Task: estimate the r²SCAN+SOC result for a neutral molybdenum-site vacancy in orthorhombic TaMo2Si6 (C222, no. 21) (36-atom supercell, elemental reference states) (remark: doubtful: it includes the strain energy of another functional's geometry).
Answer: E_f 3.29 eV

Q: What does PET-OMAD-S (machine-learned potential) give for orthorhombic Cd6S5Se (C222, no. 21)?
A: The bulk modulus B0 is 59 GPa.

Q: What does hybrid DFT (HSE06) give for the (001) surface plane of tetragonal Ni4InSn6 (I-42m, no. 121) (9.4 Å thin film)?
A: The work function is 4.47 eV.

Task: estimate the DFT-PBEsol result for ZrW2O8 (C2/m).
Answer: shear sound speed (polycrystalline) 2.083 km/s and θD from the mean sound velocity 265.6 K
In the lab, ZrW2O8 (phase not stated) shows a Debye temperature of 311 K (calorimetric, from Debye T^3 law, 1.8-2.6 K, low-temperature heat capacity).

Q: What does DFT (r2SCAN) give for trigonal TaW3S7Te (P3m1, no. 156)?
A: The electronic density of states near the Fermi level (within about 0.4 eV) is 0.204 states/eV per atom.

Q: What does DFT-PBEsol give for TaRuRhGa (I-4m2)?
A: The θD from the mean sound velocity is 380.9 K.

Task: estimate the DFT-PBEsol result for the (110) surface plane of orthorhombic PtAu3 (Pmmm, no. 47) (7.0 Å thin film) (remark: doubtful).
Answer: electronic density of states near the Fermi level (within about 0.2 eV) 0.410 states/eV per atom

Task: estimate the DFT-PBEsol result for nickel at the vanadium position (site 1 of 2) in rhombohedral MnV2ZrO6 (R3, no. 146) (1 out of 8) (remark: doubtful: the moment doesn't fit the electron count, so bands are partly filled on this k-mesh).
Answer: theoretical energy gap between occupied and unoccupied states 0.000 eV